First-principles data

| Compound | Symmetry | Case | Functional | Lattice constant a [Å] | Lattice constant c [Å] | Mean distance from the doped site to its 6 nearest neighbours [Å] | Change in volume per atom [%] |
|---|---|---|---|---|---|---|---|
| ordered Zr0.5Ti0.5O2 | I-4m2, #119 | Y at the Zr position (YZr), 1 out of 5 | DFT (PBE) | 3.944 | 10.34 | 2.229 | 2.028 |